DFT results

1. CrO(OH) [Pmn21]: PBE magnetic moment 0.00 μB/atom
2. Ba2GeS4 [Pnma]: r2SCANh magnetic moment 0.00 μB/atom